DFT results

| crystal | space group | case | theory | remark | specific surface energy [J/m2] |
|---|---|---|---|---|---|
| (11-20) rhombohedral Zn15Cd2La2 surface | R-3m | - | r2SCAN | - | 1.13 |
| YMnAl | Imma | (013) surface | r2SCAN | - | 1.38 |
| Rh3B | Cmcm | (011) surface | r2SCAN | - | 2.24 |
| (131) orthorhombic BiAu2Ca2 surface | Cmmm | - | r2SCAN+rVV10 | - | 0.84 |
| (221) L12 Zn3Nb surface | - | - | r2SCAN+rVV10 | - | 2.47 |
| (101) tetragonal GaHg2AgS4 surface | I-42m | - | r2SCAN+rVV10 | - | 0.42 |
| (311) cubic spinel Ga2ZnO4 surface | - | - | PBEsol | may be polar | 1.42 |
| (211) chalcopyrite SnZnAs2 surface | I-42d | - | r2SCAN | - | 0.69 |